When Br$_{\mathrm{Te}}$ in monoclinic Cu$_2$CdSiS$_2$Te$_2$ (space group C2) (1 out of 8) is calculated with PBEsol, the computed largest spacing between adjacent energy levels near the Fermi level is 0.347 eV and the computed occupied-unoccupied gap is 0.000 eV. When a (110) film of Ta3W (about 9 Å thick, with Re for the outermost W) is calculated with TASK, the density of states within about 0.2 eV of the Fermi energy is 0.850 states/eV per atom. We ran r2SCAN on Eu$_{\mathrm{La}}$ in delafossite LaCuO$_2$ (Eu doping level: 25%) and found that its computed largest spacing between adjacent energy levels near the Fermi level is 2.099 eV and its computed occupied-unoccupied gap is 0.119 eV. We ran PBEsol on Sb substituting for Se (3-fold site) in a sheet of ZrSe3 (4.17% Sb) (remark: doubtful: the cells may differ in a second way, such as a distortion that only some of them made, so their differences needn't come from the stated change) and found that its density of states within about 0.4 eV of the Fermi energy is 0.179 states/eV per atom. We ran PBEsol on hexagonal LaCo$_2$ (11-20) (space group P6/mmm) (slab thickness = 7.8 Å) and found that its density of states within about 0.2 eV of the Fermi energy is 1.237 states/eV per atom, its spin polarization P close to the Fermi level is -45.43 % and its largest atomic spin magnetic moment is 1.167 μ_B. When Hf$_{\mathrm{Ta}}^{×}$ in a sheet of Hf$_2$TaSe$_6$ (pure-element reservoirs, 36-atom supercell) is calculated with HSE06 (remark: doubtful: it includes the strain energy of another functional's geometry), the formation energy E$_f$ is -2.12 eV. We ran rVV10 on tetragonal TiNi$_2$Al$_5$ (space group I4/mmm) and found that its density of states within about 0.4 eV of the Fermi energy is 0.338 states/eV per atom. When orthorhombic perovskite ScAlO$_3$ (1 0 0) (slab thickness = 10.4 Å) is calculated with mBEEF, the ionization energy is 6.89 eV. When the (110) surface of SrLa4Ag5 (space group P4/mmm) (8.0 Å film) is calculated with PET-MAD-S 1.6 (machine-learned potential) (remark: doubtful: the cells may differ in a second way, such as a distortion that only some of them made, so their differences needn't come from the stated change), the surface energy σ is 0.76 J m-2. When tetragonal CoNi$_5$ (1 0 1) (space group P4/mmm) (slab thickness = 11.9 Å) is calculated with BLYP (remark: doubtful: it includes the strain energy of another functional's geometry), the surface energy σ is 1.54 J m-2. When ScAl2Si (space group I-4m2) is calculated with LDA, the density of states within about 0.4 eV of the Fermi energy is 0.365 states/eV per atom. When orthorhombic Au$_2$ZnAl$_2$ (0 1 0) (space group Pmmn) (slab thickness = 6.5 Å) is calculated with HSE06 (remark: doubtful: it includes the strain energy of another functional's geometry), the surface energy σ is 1.07 J m-2. When Zr$_{\mathrm{Mo}}^{×}$ (site 3 of 3) in trigonal Zr$_2$TiMo$_3$N$_6$ (space group P312) (pure-element reservoirs, 36-atom supercell) is calculated with HSE06 (remark: doubtful: it includes the strain energy of another functional's geometry), the formation energy E$_f$ is -1.16 eV. We ran optB88-vdW on B20 RuGe and found that its cell volume per atom is 14.9 Å3/atom. When tetragonal CrPt$_5$ (1 1 0) (space group P4/mmm) (slab thickness = 3.8 Å) is calculated with MS1 (remark: doubtful), the vacuum work function is 5.62 eV. When P$_{\mathrm{O}}$ (next to 4 La) in orthorhombic La$_2$SnO$_5$ (space group Pbam) (1 out of 20) is calculated with HSE06, the computed largest spacing between adjacent energy levels near the Fermi level is 1.641 eV, the computed occupied-unoccupied gap is 1.641 eV, the net spin magnetization integrated over the cell is 1 μ_B and the largest atomic spin magnetic moment is 0.529 μ_B. When rhombohedral Hf$_4$Te$_3$SeH$_4$I$_4$ (space group R3m) is calculated with LDA (remark: doubtful: it includes the strain energy of another functional's geometry), the E$_f$ is -1.03 eV atom⁻¹. When K2P3 (space group Fddd) is calculated with RS-DDH, the computed largest spacing between adjacent energy levels near the Fermi level is 2.395 eV and the computed occupied-unoccupied gap is 2.395 eV. We ran r2SCAN on V$_{\mathrm{Au}}^{×}$ in orthorhombic Sr$_2$AuGe$_3$ (space group Fmmm) (24-atom host supercell) and found that its density of states within about 0.4 eV of the Fermi energy is 0.267 states/eV per atom. We ran r2SCAN on V$_{\mathrm{O}}^{×}$ (3-fold site) in monoclinic SrFeO$_2$Cl (space group C2/m) (pure-element reservoirs, 30-atom supercell) (remark: not the ground state) and found that its formation energy E$_f$ is 3.51 eV. When a two-dimensional crystal of Sn$_3$S$_4$Se$_2$ is calculated with PBEsol+D3, the ionization energy is 6.23 eV. When monoclinic LaO$_2$ (0 1 0) (space group C2/m) (slab thickness = 6.1 Å) is calculated with MVS, the EA is 0.62 eV. When tetragonal ZrPbO$_4$ (1 1 0) (space group I4$_1$/a) (slab thickness = 7.4 Å) is calculated with r2SCAN+rVV10, the ionization energy is 6.49 eV. We ran PBEsol on tetragonal CrIr (1 1 0) (space group P4/mmm) (slab thickness = 5.6 Å) (remark: doubtful) and found that its average nearest-neighbor distance is 2.574 Å, its slab thickness d between the centres of the outermost atoms is 3.701 Å and its smallest interatomic separation is 2.554 Å.